Formula	Space group	System	Theory	Remark	Result	expt.
hexagonal KCu3Rh6O12	P-62m	-	r2SCAN	-	area-averaged γ of the equilibrium crystal shape (ECS) 0.65 J/m²; relative area of the most exposed facet family in the Wulff construction 61 %; ECS flatness 3.18; elongation of the Wulff polyhedron 1; ECS sphericity 0.73; energy of formation of a 5 nm nanocrystal -0.841 eV/atom	-
tetragonal Ag39Te4	P-42m	-	r2SCAN+rVV10	with most of the surface rearranged	area-averaged γ of the equilibrium crystal shape (ECS) 0.65 J/m²; relative area of the most exposed facet family in the Wulff construction 50 %; ECS flatness 2.45; elongation of the Wulff polyhedron 1; ECS sphericity 0.81; energy of formation of a 5 nm nanocrystal 0.131 eV/atom	-
monoclinic LiGeSi3As4	P2/m	-	r2SCAN+rVV10	-	area-averaged γ of the equilibrium crystal shape (ECS) 0.40 J/m²; relative area of the most exposed facet family in the Wulff construction 37 %; ECS flatness 1.47; elongation of the Wulff polyhedron 2.41; ECS sphericity 0.77; energy of formation of a 5 nm nanocrystal -0.103 eV/atom	-
tetragonal ScZr2Pd2	I4/mmm	-	PBEsol	-	area-averaged γ of the equilibrium crystal shape (ECS) 1.60 J/m²; ECS flatness 1.06; elongation of the Wulff polyhedron 1; ECS sphericity 0.93; energy of formation of a 5 nm nanocrystal -0.407 eV/atom	-
Ba6Ti4O13(O2)	P4/nmm	-	r2SCAN+U+rVV10	-	area-averaged γ of the equilibrium crystal shape (ECS) 0.81 J/m²; relative area of the most exposed facet family in the Wulff construction 54 %; ECS flatness 2.27; elongation of the Wulff polyhedron 1; ECS sphericity 0.80; energy of formation of a 5 nm nanocrystal -3.138 eV/atom	-
hexagonal Ti7Tl2B12	P-6m2	-	r2SCAN	-	area-averaged γ of the equilibrium crystal shape (ECS) 0.78 J/m²; relative area of the most exposed facet family in the Wulff construction 81 %; elongation of the Wulff polyhedron 1	-
hexagonal ZnTaSi2N4	P-6m2	-	r2SCAN	-	area-averaged γ of the equilibrium crystal shape (ECS) 0.44 J/m²; relative area of the most exposed facet family in the Wulff construction 84 %; elongation of the Wulff polyhedron 1	-
Fe5As4	I4/m	-	r2SCAN	-	area-averaged γ of the equilibrium crystal shape (ECS) 0.71 J/m²; relative area of the most exposed facet family in the Wulff construction 69 %; ECS flatness 1; elongation of the Wulff polyhedron 1.73; ECS sphericity 0.84; energy of formation of a 5 nm nanocrystal 0.003 eV/atom	-
Hg2Mo3I7Br	P-1	-	r2SCAN+rVV10	-	area-averaged γ of the equilibrium crystal shape (ECS) 0.14 J/m²; relative area of the most exposed facet family in the Wulff construction 32 %; ECS flatness 1.23; elongation of the Wulff polyhedron 1.33; ECS sphericity 0.88; energy of formation of a 5 nm nanocrystal -0.360 eV/atom	-
La4ScN5	C2/m	-	r2SCAN	-	area-averaged γ of the equilibrium crystal shape (ECS) 0.63 J/m²; relative area of the most exposed facet family in the Wulff construction 61 %; ECS flatness 1; elongation of the Wulff polyhedron 1.27; ECS sphericity 0.85; energy of formation of a 5 nm nanocrystal -1.442 eV/atom	-
Mn2C	I4/m	-	r2SCAN	-	area-averaged γ of the equilibrium crystal shape (ECS) 1.20 J/m²; ECS flatness 1; elongation of the Wulff polyhedron 1.14; energy of formation of a 5 nm nanocrystal 0.237 eV/atom	-
NaSbTeO6	P-31c	face: (0 0 1)	r2SCAN	-	area-averaged γ of the equilibrium crystal shape (ECS) 0.65 J/m²; relative area of the most exposed facet family in the Wulff construction 52 %; ECS flatness 2.92; elongation of the Wulff polyhedron 1; ECS sphericity 0.77; energy of formation of a 5 nm nanocrystal -1.381 eV/atom	-
monoclinic TlCa2Mo2ReO12	C2/c	-	r2SCAN	-	area-averaged γ of the equilibrium crystal shape (ECS) 0.21 J/m²; relative area of the most exposed facet family in the Wulff construction 63 %; ECS flatness 3.91; elongation of the Wulff polyhedron 1.09; energy of formation of a 5 nm nanocrystal -2.334 eV/atom	-
CsNaC14Bi6	P6	-	r2SCAN+rVV10	with most of the surface rearranged	area-averaged γ of the equilibrium crystal shape (ECS) 0.38 J/m²; relative area of the most exposed facet family in the Wulff construction 78 %; ECS flatness 8.51; elongation of the Wulff polyhedron 1; ECS sphericity 0.49	-
trigonal ZnInS2	P-3m1	-	r2SCAN+rVV10	-	area-averaged γ of the equilibrium crystal shape (ECS) 0.34 J/m²; relative area of the most exposed facet family in the Wulff construction 47 %; ECS flatness 2.36; elongation of the Wulff polyhedron 1; ECS sphericity 0.79; energy of formation of a 5 nm nanocrystal -0.683 eV/atom	-
Bi2O3	Fd-3m	-	r2SCAN	-	area-averaged γ of the equilibrium crystal shape (ECS) 0.14 J/m²; ECS flatness 1; elongation of the Wulff polyhedron 1; energy of formation of a 5 nm nanocrystal -1.226 eV/atom	-
RbV3O8	P21/m	-	r2SCAN+rVV10	-	area-averaged γ of the equilibrium crystal shape (ECS) 0.44 J/m²; relative area of the most exposed facet family in the Wulff construction 32 %; ECS flatness 1.77; elongation of the Wulff polyhedron 1.03; ECS sphericity 0.88; energy of formation of a 5 nm nanocrystal -2.515 eV/atom	-
trigonal CeNb2C3	P-3m1	-	r2SCAN	-	area-averaged γ of the equilibrium crystal shape (ECS) 1.28 J/m²; relative area of the most exposed facet family in the Wulff construction 100 %; ECS flatness 1; elongation of the Wulff polyhedron 1.04; ECS sphericity 0.81; energy of formation of a 5 nm nanocrystal -0.385 eV/atom	-
Pd29Se4	P4mm	-	r2SCAN+rVV10	-	area-averaged γ of the equilibrium crystal shape (ECS) 0.95 J/m²; relative area of the most exposed facet family in the Wulff construction 58 %; ECS flatness 3.11; elongation of the Wulff polyhedron 1; ECS sphericity 0.75; energy of formation of a 5 nm nanocrystal 0.083 eV/atom	-
tetragonal Pt6SnBi	I4mm	-	r2SCAN	-	area-averaged γ of the equilibrium crystal shape (ECS) 0.56 J/m²; relative area of the most exposed facet family in the Wulff construction 70 %; ECS flatness 4.71; elongation of the Wulff polyhedron 1; ECS sphericity 0.63; energy of formation of a 5 nm nanocrystal -0.082 eV/atom	-
hexagonal KSc24Te27	P-62m	-	r2SCAN+rVV10	-	area-averaged γ of the equilibrium crystal shape (ECS) 0.40 J/m²; relative area of the most exposed facet family in the Wulff construction 64 %; ECS flatness 3.27; elongation of the Wulff polyhedron 1; ECS sphericity 0.71; energy of formation of a 5 nm nanocrystal -1.266 eV/atom	-
TlY3F10	Fm-3m	-	r2SCAN	-	area-averaged γ of the equilibrium crystal shape (ECS) 0.42 J/m²; ECS flatness 1; elongation of the Wulff polyhedron 1; energy of formation of a 5 nm nanocrystal -4.078 eV/atom	-
tetragonal Rb2NiAl4Si2	I4/mmm	-	r2SCAN+rVV10	-	area-averaged γ of the equilibrium crystal shape (ECS) 0.28 J/m²; relative area of the most exposed facet family in the Wulff construction 77 %; ECS flatness 6.09; elongation of the Wulff polyhedron 1; ECS sphericity 0.56; energy of formation of a 5 nm nanocrystal -0.146 eV/atom	-
hexagonal Ge6N7	P6/m	-	r2SCAN	-	area-averaged γ of the equilibrium crystal shape (ECS) 0.70 J/m²; relative area of the most exposed facet family in the Wulff construction 51 %; ECS flatness 1; elongation of the Wulff polyhedron 2; ECS sphericity 0.88; energy of formation of a 5 nm nanocrystal 0.159 eV/atom	-
rhombohedral Sc2ZrTi2N5	R-3m	-	r2SCAN	-	area-averaged γ of the equilibrium crystal shape (ECS) 1.42 J/m²; relative area of the most exposed facet family in the Wulff construction 100 %; ECS flatness 1; elongation of the Wulff polyhedron 1; ECS sphericity 0.81; energy of formation of a 5 nm nanocrystal -1.890 eV/atom	-
monoclinic KSc17Se25	Cm	-	r2SCAN	-	area-averaged γ of the equilibrium crystal shape (ECS) 0.20 J/m²; relative area of the most exposed facet family in the Wulff construction 74 %; ECS flatness 5.8; elongation of the Wulff polyhedron 1.02; ECS sphericity 0.56; energy of formation of a 5 nm nanocrystal -1.850 eV/atom	-
K2NiO3	Pnma	-	r2SCAN+U	-	area-averaged γ of the equilibrium crystal shape (ECS) 0.32 J/m²; relative area of the most exposed facet family in the Wulff construction 84 %; ECS flatness 1.38; energy of formation of a 5 nm nanocrystal -1.154 eV/atom	-
L12 TiPt3	Pm-3m	-	r2SCAN	-	area-averaged γ of the equilibrium crystal shape (ECS) 1.92 J/m²; ECS flatness 1; elongation of the Wulff polyhedron 1; ECS sphericity 0.90; energy of formation of a 5 nm nanocrystal -0.676 eV/atom	-
hexagonal Pt5Si9	P63/mmc	-	r2SCAN	-	area-averaged γ of the equilibrium crystal shape (ECS) 1.04 J/m²; relative area of the most exposed facet family in the Wulff construction 51 %; ECS flatness 1.07; elongation of the Wulff polyhedron 1; ECS sphericity 0.91; energy of formation of a 5 nm nanocrystal -0.333 eV/atom	-
tetragonal BaAl2Si2O8 (barium aluminosilicate)	P4222	-	PBEsol	-	area-averaged γ of the equilibrium crystal shape (ECS) 0.43 J/m²; relative area of the most exposed facet family in the Wulff construction 81 %; ECS flatness 1	-
tetragonal SiO2 (silica)	I4/mmm	-	r2SCAN	with most of the surface rearranged	area-averaged γ of the equilibrium crystal shape (ECS) 0.77 J/m²; relative area of the most exposed facet family in the Wulff construction 77 %; ECS flatness 1; elongation of the Wulff polyhedron 1.78; energy of formation of a 5 nm nanocrystal -2.856 eV/atom	SiO2 (amorphous): mean surface energy 0.259 J/m² (296 K, surface in air, HF solution calorimetry)
trigonal LiMgHf2B6	P-3m1	-	r2SCAN	-	area-averaged γ of the equilibrium crystal shape (ECS) 0.48 J/m²; relative area of the most exposed facet family in the Wulff construction 88 %; ECS flatness 14.20; elongation of the Wulff polyhedron 1	-